First-principles data

DD-r2SCANH with spin-orbit coupling run on Pb₃(CO₃)₂F₂ (space group C2) finished: calculated E_gap = 5.73 eV
DFT-PBE run on CsNaSe (space group P4/nmm) finished: magnetization M = 0.00 μB per atom
DFT-r2SCAN run on BaV₂F₇ (space group C2/c) finished: maximum magnetic moment on an individual atom = 1.86 Bohr magnetons, Js = 0.43 T, magnitude of the spin polarization at the Fermi level = 100 %, energy of the lowest non-ferromagnetic order relative to the ferromagnetic state = 3 meV per magnetic atom
DFT-PBE run on CaMn₃Fe₃P₄ (space group P6̄m2) finished: maximum magnetic moment on an individual atom = 1.86 Bohr magnetons, Js = 0.67 T, magnitude of the spin polarization at the Fermi level = 20 %, energy of the lowest non-ferromagnetic order relative to the ferromagnetic state = 6 meV per magnetic atom
DFT-HSE06 run on CuBe2AlSe4 (space group Cmc21) finished: mean atomic volume = 19.4 Å^3/atom
DFT-PBE run on RbGdMnF6 (space group P-3) finished: maximum magnetic moment on an individual atom = 6.85 Bohr magnetons, Js = 0.00 T, energy of the lowest non-ferromagnetic order relative to the ferromagnetic state = -6 meV per magnetic atom
DFT-HSE06 run on ordered Hg₀.₅Zn₀.₅Te (space group I4̄2d) finished: calculated E_gap = 1.05 eV
r2SCAN+rVV10 run on Ba₂Cu₂ZnSe₄ (space group Fddd) finished: magnetization M = 0.00 μB per atom
DFT-r2SCAN run on AcMoO3 (space group R-3c) finished: mean atomic volume = 13.7 Å^3/atom
DFT-PBE run on Lu₄Nb₂O₁₁ (space group P1̄) finished: mean atomic volume = 12.7 Å^3/atom
DFT-r2SCAN run on monoclinic sodium antimony disulfide (space group C2/c) finished: enthalpy of formation = -0.81 eV per atom
r2SCAN+U run on Mn₃V₂SbO₁₂ (space group Cc) finished: mean atomic volume = 10.5 Å^3/atom